When CaPb2O2Cl2 (space group C2/m, no. 12) is calculated with r2SCAN+rVV10, the volume per atom is 22.2 A^3/atom.
We ran GGA-PBEsol on a (110)-oriented surface of LiNi2Si (space group Fm-3m, no. 225) (7.7 Å thick) and found that its E_surf is 1.49 J m-2.